r2SCAN+rVV10 run on substitutional I on the S site in freestanding 2H-MoS2 monolayer (remark: a lower bound, as the guest's own compounds aren't counted; not checked against measurements) finished: E^f[D^0] at the Mo-rich limit, with solid I as the I reservoir = 0.97 eV, E^f[D^0] at the S-rich limit, with solid I as the I reservoir = 2.35 eV
r2SCAN+rVV10 run on C on S's site beside a vacancy of S across the layer in free-standing monolayer 2H-WS2 (remark: not checked against measurements) finished: formation energy when neutral (from graphite and α-S) = 5.68 eV
r2SCAN+rVV10 run on Cl on As's site in free-standing monolayer arsenene (buckled honeycomb) (remark: depends on the cell's size; the same atoms are lower as another defect; not checked against measurements) finished: neutral-state formation energy with gaseous Cl2 and solid arsenic as the reference phases = 0.37 eV, formation energy when neutral (with As from the monolayer itself and the rest from the elements) = 0.46 eV
HSE06 run on substitutional Pt on the Se site in freestanding 2H-MoSe2 monolayer (remark: a hybrid suits the metal reservoir poorly; a lower bound, as the guest's own compounds aren't counted; not checked against measurements) finished: energy of formation when neutral, molybdenum-rich, taking platinum from its fcc crystal = 1.56 eV, energy of formation when neutral, selenium-rich, taking platinum from its fcc crystal = 2.71 eV
HSE06 run on an adatom of Sn on free-standing monolayer 1T-SnS2 (remark: depends on the cell's size; not checked against measurements) finished: formation energy in the 0 charge state from α-Sn = 0.99 eV, E_form of the neutral defect, Sn-rich = 0.99 eV, E_form of the neutral defect, S-rich = 2.34 eV
HSE06 run on Y_Hf defect in a free-standing 1T-HfS2 monolayer (remark: depends on the cell's size; a lower bound, as the guest's own compounds aren't counted; not checked against measurements) finished: E_f(q = 0), Hf-rich, μ_Y = μ(hcp Y) = 0.91 eV, E_f(q = 0), S-rich, μ_Y = μ(hcp Y) = -4.41 eV
r2SCAN+rVV10 run on Cr on W's site beside O on Se's site in free-standing monolayer 2H-WSe2 (remark: a lower bound, as the guest's own compounds aren't counted; not checked against measurements) finished: ΔE_f(q = 0) at the W-rich limit, with μ_Cr set by Cr(bcc) and μ_O by O2(g) = -1.89 eV, ΔE_f(q = 0) at the Se-rich limit, with μ_Cr set by Cr(bcc) and μ_O by O2(g) = -2.70 eV
HSE06 run on Zn on Sn's site in free-standing monolayer SnSe (puckered) (remark: a lower bound, as the guest's own compounds aren't counted; not checked against measurements) finished: E_f(q = 0), Sn-rich, μ_Zn = μ(hcp Zn) = -0.30 eV, E_f(q = 0), Se-rich, μ_Zn = μ(hcp Zn) = -1.09 eV